Computed values

According to optB88-vdW//r2SCAN+rVV10, the reaction [C2H3O2]* + Ru(acac)3 → acac* + [C2H3O2]Ru(acac)2 (Ru(acac)3 = tris(acetylacetonato)ruthenium) at a full inhibitor layer of acetic acid (bound by AcOH + OH* → C2H3O2* + H2O; 3.4 per nm²), less one molecule per cell, on OH-terminated amorphous SiO2 (4.1 OH nm⁻²) (lateral cell area: 1.45 nm²) (remark: not checked against measurements; one patch of a glass that a learned potential made; the slab has a lower form) has an energy of the transition state with respect to the separated reactants of 0.62 eV, an energy change of reaction from isolated reactants to adsorbed products of 0.02 eV and a ΔEr for non-interacting reactants going to non-interacting products of 1.00 eV.
According to DFT-r2SCAN, a Zn atom (bonded to 4 O; 3.61 Å from the defect) at interstitial H (charge -1; as a hydroxyl; nearest metals Zn at 2.6 Å, In at 2.7 Å, In at 2.7 Å, Ga at 3.0 Å and Ga at 3.3 Å) in low-density a-InGaZnO4 (ρ = 5.24 g/cm³) (remark: not checked against measurements; a learned potential made the glass; metals trap two of the electrons, and in HSE06 such forms are almost never as stable as charge +1; includes a lasting rearrangement of the glass; without the cell's charged background, about 0.2 eV higher per unit of positive charge; with the core hole its sign may differ) has a Zn 1s XPS binding energy shift (initial-state approximation) referenced to the mean of all Zn sites in the defect-free film of 0.07 eV and a Zn 1s binding energy shift without final-state effects, relative to the same atom in the absence of the defect of 0.09 eV.